Calculated properties

r²SCAN+U predicts that CoCrF6 in P-1 has a ratio of bulk modulus to shear modulus of 1.01, a longitudinal wave speed c_L of 5.05 km/s, a transverse sound velocity of 3.30 km/s, a v_m of 3.62 km/s, a θ_D of 476 K and a minimum lattice thermal conductivity κ_min of 1.3 W/m-K.

r²SCAN gives La2IrPdGe4 in Amm2, no. 38 an electric field gradient V_zz at Pd of -3.22 ×10²¹ V/m², a Pd quadrupolar asymmetry parameter η_Q of 0.60, a Pd NQCC (absolute value) of 51.4 MHz and a Pd NQR frequency ν_NQR (highest line) of 14.5 MHz.

r²SCAN predicts that Sc6Sn2Si in P-62m, no. 189 has a reflectance at 450 nm of 47 %, a reflectance at 550 nm of 48 %, a reflectance at 633 nm of 49 % and a reflectance at 650 nm of 49 %.

r²SCAN gives Y6InAl in P4/mmm a formation enthalpy of -0.26 eV per atom.

r²SCAN predicts that Ag2HgO4 in I41/a, no. 88 has a m_e* (DOS) of 4.1 mₑ, a conduction-band effective DOS at room temperature of 2.1e+20 per cm³, a ΔE to next CB of 0.62 eV, a valence-band hole effective mass of 4.1 mₑ, a hole density-of-states effective mass of 12 mₑ and an effective density of states at the valence band edge at room temperature of 1e+21 per cm³.

r²SCAN gives CaScCo4 in F-43m, no. 216 a Re(ε) at 633 nm of -8.5 and an imaginary part of the relative permittivity at 633 nm of 25.

r²SCAN gives Mg2Rh12P7 in P-6 an atomic volume of 14.0 A^3/atom.

r²SCAN+U gives NaLiNpO4 in Imma, no. 74 a magnitude of m_s(Np) with SOC of 0.85 μ_B.

r²SCAN gives ZrNiRhGa in I-4m2 an electron occupation of the 4s subshell per gallium atom of 1.2, a DOS-weighted average of E − E_F over occupied Ga 4s states of -7.46 eV, an electron occupation of the 4p subshell per gallium atom of 2.4 and a DOS-weighted average of E − E_F over occupied Ga 4p states of -3.50 eV.

r²SCAN gives Er3Ni7B2 in P63/mmc, no. 194 (remark: 4f levels left out) a computed energy band gap of 0.00 eV.

r²SCAN predicts that Ir3Pt in R-3m has a Drude plasma energy ħΩ_p of 8.14 eV, a √⟨v_F²⟩ of 5.98 ×10⁵ m/s, a bulk resistivity × electron mean free path of 4.89 ×10⁻¹⁶ Ω m², an ω_p,min of 7.03 eV, a ħω_p (max) of 8.65 eV and a ρ × λ (best axis) of 4.34 ×10⁻¹⁶ Ω m².

r²SCAN+rVV10 predicts that CsGeTaS5 in P-1, no. 2 has a ratio of bulk modulus to shear modulus of 1.68, a longitudinal wave speed c_L of 3.08 km/s, a transverse sound velocity of 1.77 km/s, a v_m of 1.97 km/s, a θ_D of 198 K and a minimum lattice thermal conductivity κ_min of 0.42 W/m-K.

r²SCAN+U+rVV10 predicts that CuPdF5 in P1, no. 1 has a magnetic moment of 0.00 μB/atom.

r²SCAN+rVV10 predicts that TaPtSe5 in Cmcm has a Re(ε) at 633 nm of 6.1 and an imaginary part of the relative permittivity at 633 nm of 12.

r²SCAN predicts that ZrRuRhGa in F-43m has an electron occupation of the 4s subshell per gallium atom of 1.1, a DOS-weighted average of E − E_F over occupied Ga 4s states of -7.44 eV, an electron occupation of the 4p subshell per gallium atom of 2.2 and a DOS-weighted average of E − E_F over occupied Ga 4p states of -3.76 eV.

HSE predicts that PbMn3(CO3)4 in R32, no. 155 has a computed smallest direct gap of 5.06 eV and a computed band gap with SOC of 4.33 eV.